B3LYP-D4/C-PCM predicts that the second transition state in the aqueous cleavage of the Al-As bond of Al(OH)2(H2O)-AsH2 (a cluster model of AlAs) by HCl (3 further explicit waters, etchant at 1 mol/L, its parts already together, direct path with no adduct; at this point: Al-Cl forms and Al-As breaks) has a Al-As distance (bond to the leaving group) of 2.787 Å, a magnitude of the imaginary frequency of 79 cm-1, a Al-Cl distance (forming bond) of 2.887 Å and an angle between the forming bond and the bond to the leaving group of 74 degrees.
optB88-vdW//rev-vdW-DF2 gives the reaction Al(CH3)* → Al* + CH3* on Al/Rh-terminated RhAl(110) precovered with 4.0 Cl per nm² (in-plane cell area 1.01 nm²) (remark: the same calculation in rev-vdW-DF2 missed its lab check on clean surfaces' barriers; the layer rearranges into a higher form than its reference, and a lower one may exist; an adsorbed state may be short-lived; the barrier may be too high, as the path starts above the reactants' lowest state) a reverse activation barrier from the separately adsorbed products of 0.31 eV.
r²SCAN ΔSCF on r²SCAN+rVV10 geometries gives an O atom (in CH3O; bonded to C, and to Ga of the surface) of the adsorbed product of the step MeOH → OMe* + H* (MeOH dissociates at a bond to H) on bare GaAs(110) (coverage 0.74 per nm²) (remark: not checked against measurements; the product may have lower forms) a core-level O 1s binding-energy shift (relative to O bonded to H and C in gaseous MeOH) of -3.98 eV, an initial-state part of the O 1s shift (relative to O bonded to H and C in gaseous MeOH) of -0.60 eV and a final-state (screening) part of the O 1s shift (relative to O bonded to H and C in gaseous MeOH) of -3.38 eV.
r²SCAN+rVV10 predicts that a surface Ir atom (bonded to H and 9 Ir, and to N of the adsorbate; 0.3 Å above the adsorbate-free surface's top heavy atom) beside the adsorbed product of the step NH2* → NH* + H* (earlier: NH2 is adsorbed alone) on clean (111) surface of iridium (adsorbed at an areal density of 0.98/nm²) (remark: the product may have lower forms) has a bond length Ir-H of 1.58 Å, a shortest bond length Ir-Ir of 2.68 Å, a longest bond length Ir-Ir of 2.90 Å and a bond length Ir-N (to the adsorbate) of 2.02 Å.